With mTASK, we obtain for Fe$_{Co}$ in ScRh$_2$CoC in P4/mmm (1 of 6 replaced) a DOS within ~0.4 eV of E$_F$ of 0.309 states/eV per atom, a spin polarization near E$_F$ of -8.78 %, a total spin magnetic moment of the cell of 1.595 μB and a largest on-site spin moment of 2.437 μB.

Calculations on Pd$_{Rh}^{0}$ in LaRhPd$_2$Al$_4$ in R-3m (32 atoms/cell) with SG4 yield a DOS within ~0.4 eV of E$_F$ of 0.500 states/eV per atom.

With BEEF-vdW, we obtain for v$_{Co}^{0}$ in TiRuCoGe in F-43m (32 atoms/cell) a DOS within ~0.4 eV of E$_F$ of 0.474 states/eV per atom, a spin polarization near E$_F$ of 56.11 %, a total spin magnetic moment of the cell of 5.021 μB and a largest on-site spin moment of 0.812 μB.

With MVS, we obtain for Te$_{Sb}$ in SrCu$_2$SnSb$_2$ in P-3m1 (1 of 8 replaced) a DOS within ~0.4 eV of E$_F$ of 0.187 states/eV per atom.

Calculations on Co$_{Ni}$ in B20 nickel monosilicide (dopant: Co, 25%) with PBEsol yield a DOS within ~0.4 eV of E$_F$ of 0.318 states/eV per atom.

With PBEsol, we obtain for Cu$_{Au}$ in BaCa$_2$Au$_2$ in I4/mmm (1 of 10 replaced) a DOS within ~0.4 eV of E$_F$ of 0.757 states/eV per atom.

Calculations on La$_3$Rh$_2$ in R-3 with BEEF-vdW yield a DOS within ~0.4 eV of E$_F$ of 0.856 states/eV per atom.

Calculations on Ti$_8$MoSi$_3$C$_3$ in P1 (pair in the close arrangement) with HSE06 yield a DOS within ~0.4 eV of E$_F$ of 0.393 states/eV per atom.

With r2SCAN, we obtain for Ge$_{O}$ (2-fold site) in vanadyl molybdate in P4/n (1 of 20 replaced) a DOS within ~0.4 eV of E$_F$ of 0.186 states/eV per atom, a spin polarization near E$_F$ of 90.05 %, a total spin magnetic moment of the cell of 8 μB and a largest on-site spin moment of 2.071 μB.

Calculations on v$_{Ru}^{0}$ in TaMn$_4$Ru in F-43m (24 atoms/cell) with rSCAN (remark: doubtful: the average over energy may be far from the value at the Fermi level itself, and can even change the other way) yield a DOS within ~0.4 eV of E$_F$ of 1.235 states/eV per atom.

With r2SCAN, we obtain for Bi$_{i}^{0}$ in AgCuBiO$_4$ in Imma (28 atoms/cell) a DOS within ~0.4 eV of E$_F$ of 0.258 states/eV per atom, a spin polarization near E$_F$ of 18.45 %, a total spin magnetic moment of the cell of 1.012 μB and a largest on-site spin moment of 0.538 μB.

With r2SCAN, we obtain for Te$_{Cu}$ in T′-lanthanum cuprate in I4/mmm (1 of 5 replaced) (remark: doubtful: the average over energy may be far from the value at the Fermi level itself, and can even change the other way) a DOS within ~0.4 eV of E$_F$ of 0.150 states/eV per atom.

Calculations on v$_{Pd}^{0}$ (site 2 of 3) in MoPd$_5$ in Cmmm (36 atoms/cell) with r2SCAN yield a DOS within ~0.4 eV of E$_F$ of 0.876 states/eV per atom.

Calculations on v$_{Y}^{0}$ in YScB$_4$ in P6/mmm (24 atoms/cell) with HSE12s yield a DOS within ~0.4 eV of E$_F$ of 0.186 states/eV per atom.

Calculations on v$_{Ta}^{0}$ (12-fold site) in Ta$_5$Sb$_4$ in I4/m (27 atoms/cell) with r2SCAN yield a DOS within ~0.4 eV of E$_F$ of 0.444 states/eV per atom.

Calculations on Fe$_{Au}$ in A15 V$_3$Au in Pm-3n (1 of 8 replaced) with v2-sregTM yield a DOS within ~0.4 eV of E$_F$ of 1.319 states/eV per atom.

Calculations on Zn$_{Al}$ (site 4 of 4) in Mo$_3$Al$_8$ in C2/m (1 of 24 replaced) with LDA yield a DOS within ~0.4 eV of E$_F$ of 0.311 states/eV per atom.

With HSE12s, we obtain for Ir substituting for W (8-fold site) in W2As3 in C2/m (1 in 12) a DOS within ~0.4 eV of E$_F$ of 0.257 states/eV per atom.

With rev-vdW-DF2, we obtain for IrGaAl$_4$ in I4$_1$/amd a DOS within ~0.4 eV of E$_F$ of 0.334 states/eV per atom.

Calculations on Sc$_4$FeIn$_3$ in P4/mmm with PBEsol yield a DOS within ~0.4 eV of E$_F$ of 0.659 states/eV per atom, a spin polarization near E$_F$ of 7.84 % and a largest on-site spin moment of 0.265 μB.

With N12, we obtain for Ca$_2$PdAu in P4/mmm a DOS within ~0.4 eV of E$_F$ of 0.462 states/eV per atom.

Calculations on TaW$_3$Se$_6$Te$_2$ in P-6m2 with r2SCAN yield a DOS within ~0.4 eV of E$_F$ of 0.212 states/eV per atom.

Calculations on v$_{Ca}^{0}$ in Ba$_5$Ca in Amm2 (36 atoms/cell) with r2SCAN yield a DOS within ~0.4 eV of E$_F$ of 1.644 states/eV per atom.

Calculations on Ta$_{Mo}$ (site 3 of 3) in TiMo$_3$S$_7$Te in P3m1 (1 of 9 replaced) with r²SCAN+rVV10 yield a DOS within ~0.4 eV of E$_F$ of 0.262 states/eV per atom, a spin polarization near E$_F$ of 25.50 %, a total spin magnetic moment of the cell of 1.86 μB and a largest on-site spin moment of 0.457 μB.